Simulation summary

## In2PCl [P-6m2], under 1 GPa
HSE06@PBE results
calculated E_g^dir: 0.845 eV

## CuCrOS [Pm]
BLYP results
largest single-site spin moment (m_max): 2.775 Bohr magnetons

## ordered NaBr0.75Cl0.25 [Pm-3m]
GW (G0W0 from PBE) results
calculated bandgap energy: 7.03 eV

## CdI2-type hafnium disulfide, +2.4% biaxial strain parallel to (0001)
HSE06@PBE results
calculated E_g^dir: 2.778 eV